Calculated properties

compound	symmetry	system	method	result
NbRu₂Al(110) slab	P4/mmm	4.3 Å film	MS2	calculated band gap 0.00 eV
ordered Ge₀.₂₅Si₀.₇₅(112̄0) slab	P3m1	9.6 Å film, hydrogen-capped	GGA-PBEsol	IP 4.63 eV